First-principles data

r²SCAN predicts that cleavage fracture on a (0001) plane decorated with Rh_Ru substitutional defects in ruthenium metal (Ru) (P6₃/mmc) (3.95 Rh per nm² or 1 per 4 primitive cells of the plane, neutral cell, cut between atomic planes 2.13 Å apart) (remark: this method missed its lab check) has a segregation energy per Rh atom from the bulk to the relaxed fracture surface (negative for an embrittler) of -0.35 eV and a relative change in relaxed cleavage energy compared with the pristine crystal of -3.8 %.